Computed values

- cubic rocksalt (B1) AlN with 8.33% antimony substitution on the cation sublattice, stress-free, one quasi-random Al44Sb4N48 cell: GGA-PBEsol (remark: not checked against measurements) lattice constant a 4.155 Å
- layered hexagonal GaN alloyed with Li and Si (4.17% and 8.33% of the cation sublattice, respectively), flat layers imposed, stress-free, one quasi-random Ga42Si4Li2N48 cell: DFT-LDA (remark: not checked against measurements) lattice constant a 3.265 Å, lattice constant c 4.606 Å
- lanthanum-substituted HfO2 in the ferroelectric o-phase (Pca21) with a cation doping level of 6.25%, a compensating vacancy concentration of 1.56% of O sites and sequential dopant filling of adjacent (001) cation layers, stress-free, Hf30La2O63 cell: HSE06 hybrid DFT (remark: not checked against measurements) lattice constant a 5.269 Å, lattice constant b 5.069 Å, lattice constant c 5.096 Å
- rock-salt AlN co-doped with 12.5 at.% Be and 12.5 at.% Ge (cation basis), stress-free, one quasi-random Al36Be6Ge6N48 cell: GGA-PBEsol (remark: not checked against measurements) lattice constant a 4.045 Å